According to DFT-PBEsol, Eu2SiN2O2 (P-3m1) has a density of states within about 0.2 eV of the Fermi energy of 1.476 states/eV per atom, a spin polarisation of the electronic states near the Fermi level of 99.85 % and a largest on-site spin moment of 6.019 Bohr magnetons. At the TM level, Sr3LaRuZnO8 (Amm2) shows a calculated Eg of 0.76 eV. At the LAK level, HfIr5In4 (P4/mmm) shows a density of states within about 0.2 eV of the Fermi energy of 0.253 states/eV per atom. At the DFT-r2SCAN level, Mn3Al2Si (Cmmm) shows a cell parameter a of 3.760 Å, a lattice parameter b of 11.26 Å, a lattice constant c of 3.604 Å, a density of 5.373 g cm⁻³ and an avg. NN distance rNN of 2.584 Å. At the BEEF-vdW level, PdPtCu2O4 (P2/m) ([001] axis strained uniaxially by -3%) shows an average volume per atom of 11.8 Å3/atom. According to DFT-PBEsol, TiWRu3Co3 (P-4m2) (+2% biaxial strain in the (100) plane) has a density of states within about 0.2 eV of the Fermi energy of 1.120 states/eV per atom, an energy difference ΔE with respect to the unstrained lattice of 9.366 meV atom⁻¹ and an average in-plane stress (σxx + σyy)/2 (tensile > 0) of 5.903 GPa. At the SevenNet-l3i5 (machine-learned potential) level, In6O3N2 (C2/m) (remark: without LO-TO splitting) shows a top zone-centre optical mode of 431 cm⁻¹. According to GFN1-xTB (tight binding), B5PAs3Sb (R3m) (+1% biaxial strain parallel to (10-10)) has an average volume per atom of 13.7 Å3/atom. According to optB86b-vdW, Au2PdIn (I4/mmm) has a ΔHf of -0.26 eV atom⁻¹. According to DFT-HSE06, Ga6NP3As2 (Pm) has a calculated direct gap Eg,dir of 0.243 eV. According to SevenNet-0+D3(BJ) (machine-learned potential), ordered CsMg0.5Zn0.5AgS2 (C222) has a ΔHf of -0.95 eV atom⁻¹. According to r²SCAN-L, wurtzite MgS (P63mc) (B4-type starting model) has an energy difference ΔE with respect to the P63mc phase of -7.19 meV atom⁻¹.